DFT results

LiMgMoN4Y [Pc, no. 7] was studied in r2SCAN, where its calculated lowest direct bandgap equals 3.05 eV. Al3BrIn4O12Si3 [P-43n, no. 218] was studied in r2SCAN+rVV10, where its average volume per atom equals 18 Å³/atom. Within r2SCAN, Ga [P63/mmc, no. 194] is found to have a density of 6.47 g/cm³, a cohesive energy per atom of 2.69 eV/atom and an electronic DOS g(EF) of 0.346 per eV per atom. Experimentally, Ga (alpha (A11), Cmce) has a density of 5.91 g/cm³. Experimentally, Ga (pseudotetragonal, Cmce) has a cohesive energy of 64.9 kcal/mol (heat of sublimation). Within r2SCAN, Mg2Cu2SnGe [P-4m2] is found to have a smallest eigenvalue of the plasma frequency tensor of 6.46 eV, a ratio of the two largest principal plasma energies (smaller/larger) of 1, a solar absorption efficiency of a flat surface of 31 %, a light transmittance τv of a layer of thickness 10 nm under daylight illumination of 78 %, a plasmonic quality factor −ε1/ε2 at 633 nm of 1.87 and a reflectance at 633 nm of 68 %. Within PBEsol, rock-salt SnP [Fm-3m] is found to have a magnetic moment per atom of 0.0 Bohr magnetons per atom. Within Boltzmann equation in r2SCAN, ordered Ge0.5Si0.5O2 [Cmmm, no. 65] (temperature: 300) is found to have a mean phonon thermal conductivity at 300 K calculated with the r2SCAN functional of 52.4 W/(m K), a minimum over directions of the lattice thermal conductivity κl at 300 K from r2SCAN Boltzmann transport of 40.63 W/(m K), a ratio of κL in the most conductive direction to that in the least conductive at 300 K (Boltzmann transport, r²SCAN) of 1.66, a mean ratio of phonon line width to phonon frequency at 300 K (DFT-BTE, r2SCAN) of 0.70 % and a proportion of κL due to wave-like phonon tunnelling at 300 K (Boltzmann equation, r2SCAN) of 1.00 %. AsSiTa [P4/nmm, no. 129] (spin-orbit: if heavy) was studied in the Boltzmann equation for a metal (r2SCAN, scaled by Ziman's formula, with PBEsol's spin-orbit correction), where its electrical resistivity due to phonon scattering at 77 K in the Ziman approximation, using r2SCAN with any correction for spin-orbit interaction equals 8.28 μΩ cm. Fe12Sb7Tb5 [P4/mmm, no. 123] was studied in r2SCAN, where its incompressibility equals 77 GPa. CsInRbSb2 [Pnma, no. 62] (temperature: 300) was studied in r2SCAN+rVV10, where its lattice contribution to the c-axis thermal conductivity at 300 K from Boltzmann transport theory at the r2SCAN level equals 0.19 W/(m K). The (113) facet of ordered CdSbAs0.25P0.75 [C2, no. 5] was studied in r2SCAN (remark: may be polar), where its surface formation energy equals 0.5 J/m². Within r2SCAN, the (3-2-12) surface of Ti6NbN7 [R-3] is found to have a surface formation energy of 1.4 J/m². O6Re2W [P42/mnm, no. 136] was studied in r2SCAN, where its maximum local magnetic moment equals 0.56 μ_B, its saturation magnetic polarisation Js equals 0.00 T, its absolute value of the spin polarization at EF equals 0.00 % and its energy of the lowest non-ferromagnetic order relative to the ferromagnetic state equals -15 meV per magnetic atom. Au3NbTe4 [Fmm2] was studied in HSE06, where its calculated band gap equals 0.8 eV. BrO4Y3 [Cmcm, no. 63] was studied in r2SCAN, where its ΔEf equals -3.6 eV/atom. Within r2SCAN+rVV10, Ag4S5 [P3m1, no. 156] (without spin polarization) is found to have an average volume per atom of 20 Å³/atom. Within r2SCAN, the (110) facet of Ge19In4K4 [P-43n, no. 218] is found to have a surface formation energy of 0.7 J/m².